DFT results

r²SCAN+rVV10 gives the band of the bend of OH bonded to Si (mixed with the motion of the slab's own bonds; the lower in wavenumber of 2 such; one mode per cell) at the reacting site after the step Ru(chd)(CO)3 → Ru(chd)(CO)2* + CO (chd = 1,3-cyclohexadiene) on α-cristobalite SiO2(101) with 4.9 single silanols per nm² (1.6 nm² cell) (remark: not checked against measurements; the product may have lower forms) a surface-normal component of the infrared intensity per cell of 29 km/mol.
HSE06 (relaxed in HSE06) gives interstitial F in amorphous Ga-Zn-O with an Ga/Zn atomic ratio of 5/1 (mean over sites) (remark: a learned potential made the glass; not checked against measurements; a lower hop is often missed; one hop doesn't show how mobile it is) a lowest E$_m$ for one F hop, q = -1 of 0.84 eV.
harmonic transition-state theory on r²SCAN+rVV10//rev-vdW-DF2 predicts that the reaction Al(CH3CH(CH2)CH3)2(dmap)* → Al(CH3CH(CH2)CH3)2* + dmap* on Al-terminated NiAl(100) (dmap: 1-dimethylamino-2-propoxide) (remark: the same calculation in rev-vdW-DF2 missed its lab check on barriers) has a log10 of the forward rate constant in s⁻¹ at 200 °C of 5.4, a log10 of the forward rate constant in s⁻¹ at 300 °C of 6.9, a log10 of the forward rate constant in s⁻¹ at 400 °C of 8.0, a base-10 logarithm of the per-site reverse rate constant in s⁻¹ at 300 °C and unit coverages of 4.9 and a log10 of the reactive sticking probability at 300 °C of 0.0.
RPBE//rev-vdW-DF2 predicts that the elementary step N$_2$H$_4$* + I* → NH$_2$NH* + HI* on Cu(111) (remark: not checked against measurements) has a Δ$_r$E for separately adsorbed species of 1.86 eV.
RPBE on rescaled r²SCAN geometries predicts that an additional N atom in a-W$_4$N (mean over cells, without zero-point energy) (remark: not checked against measurements; the glass itself settled at a saddle, which makes this unsure; exchange with the host's own atoms wasn't searched, and may be easier; for H in metallic glasses such barriers are mostly above the measured ones; a learned potential made the glass) has an E$_a$,perm (per atom, vs. N$_2$ gas) of 1.13 eV.
HSE06 hybrid DFT gives C on Al's site next to Mg on Al's site in α-Al2O3 in R-3c (charge +2, spin 1, about C1 symmetry) a total spin population on the Al atoms of -0.03 electrons, a total spin population on the C atoms of 0.00 electrons, a total spin population on the Mg atoms of 0.00 electrons and a total spin population on the O atoms of 2.03 electrons.
rev-vdW-DF2 predicts that the reaction Mo(acac)3* + O* → Mo(CH3C(O)CC(CH3)O)(acac)2* + OH* on Mo(110) precovered with 6.8 O per nm² (1.75 nm² cell, acac: acetylacetonate) (remark: this method missed its lab check on clean surfaces' barriers; close to its periodic image, so may depend on the cell's size) has an activation energy relative to the separately adsorbed reactants of 2.17 eV.
PBEsol on r²SCAN geometries predicts that Cr migration by the vacancy mechanism in TaSi2 in P6222 (on Ta's site, paired with a vacancy of Ta) has a magnetic moment of Cr at the transition state of 0 μB.
DFT (PBEsol) gives diffusion of Mn along the fcc Ir Σ5 (310)[001] symmetric tilt GB (remark: the same calculation in r2SCAN missed its lab check) a diffusion activation energy along [1$\bar{3}$0], including any defect formation of 2.23 eV.
ωB97M-V/SMD//B3LYP-D4 predicts that Si–N bond cleavage by aqueous H$_2$PO$_4$⁻ in the silicon nitride cluster model Si(NH$_2$)$_2$F-N(SiH$_3$)$_2$ (3 further explicit waters, etchant at 1 mol/L, associative path) (remark: this method missed its lab check; the change with temperature is unreliable; probably overstates the barrier, as another protonated group would leave first; ωB97M-V's Si-N barriers are far below those from measured etch rates) has a Gibbs free energy barrier at 80 °C (largest rise from the reactants or any preceding minimum) of 51.0 kJ/mol, a log10 k (Eyring, per bond, k in s⁻¹, 80 °C, 1 M etchant) of 5.3, a Gibbs free energy barrier at 160 °C (largest rise from the reactants or any preceding minimum) of 62.1 kJ/mol and a log10 k (Eyring, per bond, k in s⁻¹, 160 °C, 1 M etchant) of 5.5.
HSE06 hybrid DFT predicts that the complex formed by magnesium on the aluminum site and carbon on the nitrogen site in AlN (charge -1, spin 1/2, about C3v symmetry, nucleus: Al with 4 N at 1.88 to 1.90 Å, 4.25 Å from the atom with the most spin, mean of 6 alike) has an aluminum-27 nuclear quadrupole coupling eQV_zz/h of 1.84 MHz, an EFG asymmetry parameter η of 0.63, a Voronoi atomic spin population ρ of 0.002 electrons and a p-orbital spin population in the atom's PAW sphere of 0.001 electrons.
LAK on r²SCAN+rVV10 geometries predicts that V-doped 2H-WSe$_2$ (P63/mmc, 12.5% of W sites substituted, 2.0×10²¹ cm⁻³) (bulk layered crystal, periodic array of neutral dopants, at the undoped r2SCAN+rVV10 lattice, no spin-orbit coupling) (remark: not checked against measurements) has a proportion of the CBM wavefunction residing on V of 18 % and an exchange splitting of the conduction band minimum (minority minus majority spin) of 0.082 eV.